| Crystal | Space group | Functional | net magnetic moment μ [Bohr magnetons per atom] |
|---|---|---|---|
| PdCu3Pb2O7 | P2/m | DFT (r2SCAN) | 0.00 |
| Au4Be3 | I-43d | DFT (r2SCAN) | 0.00 |